Q: What does transition-state theory on r²SCAN+rVV10 give for one Kr atom in vitreous GeS2 (single-cell bottleneck, center-to-nearest-atom distance 2.32 Å in the pristine glass, closest approach 3.10 Å between Kr and S) (remark: not checked against measurements; a learned potential made the glass; uncertain by an order of magnitude or more; a real film may be far more permeable)?
A: The log₁₀[P/(mol m⁻¹ s⁻¹ Pa⁻¹)] (that cell, dilute gas, 25 °C) is -25.6, the log₁₀[P/(mol m⁻¹ s⁻¹ Pa⁻¹)] (that cell, dilute gas, 200 °C) is -21.4 and the log₁₀[P/(mol m⁻¹ s⁻¹ Pa⁻¹)] (that cell, dilute gas, 400 °C) is -19.2.